Simulation summary

formula & space group & case & method & result & experiment \\
\hline
cubic HfO2 & Fm-3m & - & PBE & lowest q = 0 optical phonon frequency ν$_{opt}$ (minus sign if imaginary) 224.9 cm^-1; mean high-frequency relative permittivity 5.249 & HfO2 (phase not stated): electronic permittivity 4 (from refractive index squared) \\
ordered Mo$_{0.5}$W$_{0.5}$ & Cmmm, No. 65 & cell parameters taken from TiW & PET-MAD-S 1.6 (machine-learned potential) & lowest q = 0 optical phonon frequency ν$_{opt}$ (minus sign if imaginary) 123.6 cm^-1 & - \\
Hf2GeSiO8 & Pmmm & - & SevenNet-l3i5 (machine-learned potential) & lowest q = 0 optical phonon frequency ν$_{opt}$ (minus sign if imaginary) 74.43 cm^-1 & - \\
lanthanum cadmium sulfide La$_{2}$CdS$_{4}$ & Fd-3m, No. 227 & - & PBE & lowest q = 0 optical phonon frequency ν$_{opt}$ (minus sign if imaginary) 24.24 cm^-1 & - \\